Simulation summary

low-cristobalite SiO₂(101) (single-silanol coverage: 4.9 nm⁻²), band of the bend of OH bonded to Si (mixed with the Si-O stretch of OH bonded to Si; motion of the slab's own bonds; the lower in wavenumber of 2 such; one mode per cell) at the reacting site before the step O-SiMe3* + MoO2Cl2 → O-MoO2Cl* + SiMe3Cl (earlier: SiMe3(NMe2) binds at O-H and loses NMe2 as HNMe2), 1.6 nm² cell | r2SCAN+rVV10 (remark: such values missed their lab check in r2SCAN+rVV10) | harmonic frequency: 885 cm^-1